With r2SCAN, we obtain for a Ga atom (bonded to 4 O at 1.84 to 1.85 Å) in reduced-density amorphous InGaZnO₄ (ρ = 4.75 g cm⁻³) (quenched structure 1, no defects) (remark: such values missed their lab check; a learned potential made the glass) a ⁷¹Ga NMR quadrupolar coupling parameter C_Q of -6.3 MHz and an electric field gradient asymmetry parameter of 0.55. With HSE06 on r2SCAN geometries, we obtain for a Ga atom (bonded to 4 O; 3.76 Å from the defect) at an O vacancy (charge 0; the missing O was bonded to 3 Ga; nearest metals Ga at 1.6 Å, Ga at 1.6 Å, Ga at 1.9 Å, Ga at 3.4 Å and Ga at 3.5 Å) in amorphous Ga₂O₃ (remark: such values missed their lab check; a learned potential made the glass) a ⁷¹Ga NMR quadrupolar coupling parameter C_Q of 9.6 MHz. Calculations on a Ga atom (bonded to 4 O; 3.70 Å from the defect) at interstitial H (charge +1; as a hydroxyl; nearest metals Ga at 2.4 Å, In at 2.5 Å, Zn at 2.6 Å, In at 2.6 Å and Zn at 3.0 Å) in a-In–Ga–Zn–O with cation ratio In:Ga:Zn = 2:1:1 with LAK on r2SCAN geometries (remark: such values missed their lab check; a learned potential made the glass) yield a ⁷¹Ga NMR quadrupolar coupling parameter C_Q of 17.4 MHz.